Simulation summary

Crystal; Method; Remark; Energy of reaction with all species adsorbed separately [eV]
the reaction RuH(PF3)* → RuH* + PF3* on Ru(0001); r2SCAN+rVV10//rev-vdW-DF2; "this method puts whole depositions too far uphill; a bond is so stretched that an adsorbate may be little more than its pieces; a ligand is bound by another atom than usual"; 0.06
BF* + H* -> HF* + B* step on the Mo(111) slab; r2SCAN+rVV10//rev-vdW-DF2; not checked against measurements; 1.41